{"compound": "W", "space_group": "Pm-3n", "system": "P trapped at a vacancy, the lowest of the inequivalent W sites", "method": "RPBE on rescaled r2SCAN geometries", "remark": "not checked against measurements", "base-10 logarithm of the number of vacancies per host atom needed to bind half of the phosphorus atoms at 100 °C": -85.9, "base-10 logarithm of the number of vacancies per host atom needed to bind half of the phosphorus atoms at 400 °C": -48.0, "base-10 logarithm of the number of vacancies per host atom needed to bind half of the phosphorus atoms at 800 °C": -30.5}